Calculations on the reaction Ru(cymene)(chd) → Ru(chd)* + cymene* (Ru(cymene)(chd) = (1,3-cyclohexadiene)(p-cymene)ruthenium) at a full inhibitor layer of acetylacetone (enol) (bound by Hacac → C5H7O2* + ½ H2; 3.4 per nm²) on clean TiN(100) surface (1.78 nm² supercell, gas pressure 10 Pa) with transition-state theory on optB88-vdW//r2SCAN+rVV10 (remark: not checked against measurements; a structure isn't fully relaxed; a surface atom is drawn up, over an unknown barrier; from a constrained structure, not a true saddle; its electronic state is in doubt; the top may be a constrained point on the way into the layer; with estimated vibrations) yield a common logarithm of the forward reaction rate coefficient (per second, from the adsorbed state) at 250 °C of -59.1. With transition-state theory on HSE06-D3(BJ)//r2SCAN+rVV10, we obtain for the reaction O-[C3H9Si]* + Si(OH)(OtBu)3 → O-Si(OtBu)3* + [C3H9Si]OH (Si(OH)(OtBu)3 = tris(tert-butoxy)(hydroxy)silane) at a full inhibitor layer of (dimethylamino)trimethylsilane (bound by SiMe3(NMe2) + H* → SiC3H9* + C2H7N; 2.8 per nm²) on amorphous SiO$_2$ with 4.1 OH/nm² (1.45 nm² supercell, gas pressure 10 Pa) (remark: not checked against measurements; from a constrained structure, not a true saddle; one patch of a glass that a learned potential made; the slab has a lower form; with estimated vibrations) a common logarithm of the forward reaction rate coefficient (per second, from the adsorbed state) at 250 °C of -24.5. Calculations on the reaction [C6H4FN]H* + Hf(NMe2)4 → [C6H4FN]Hf(NMe2)3* + HNMe2 (Hf(NMe2)4 = tetrakis(dimethylamido)hafnium) at a full inhibitor layer of FC6H4NH2 (bound by FC6H4NH2 + OH* → C6H5NF* + H2O; 3.3 per nm²) on amorphous HfO$_2$ with 6.7 OH/nm² (1.19 nm² surface unit cell) with HSE06-D3(BJ)//r2SCAN+rVV10 (remark: not checked against measurements; one patch of a glass that a learned potential made; other bonds change too) yield a ΔE, separated reactants → adsorbed products of 0.39 eV and a ΔE, separated reactants → separated products of 0.25 eV. With transition-state theory on optB88-vdW//r2SCAN+rVV10, we obtain for the reaction SiH3(NiPr2) → SiH3* + NiPr2* (SiH3(NiPr2) = (diisopropylamino)silane) at a full inhibitor layer of butanethiol (bound by BuSH → C4H9S* + ½ H2; 6.1 per nm²) on W (110), bare (1.48 nm² supercell, gas pressure 10 Pa) (remark: not checked against measurements; from a constrained structure, not a true saddle; the final products' energy is unknown; the inhibitors move aside, over an unknown barrier; with estimated vibrations) a log10 of the net rate per site in s⁻¹ at 150 °C, ignoring competing reactions of -84.9, a log10 of the net rate per site in s⁻¹ at 250 °C, ignoring competing reactions of -69.0 and a log10 of the net rate per site in s⁻¹ at 350 °C, ignoring competing reactions of -58.2.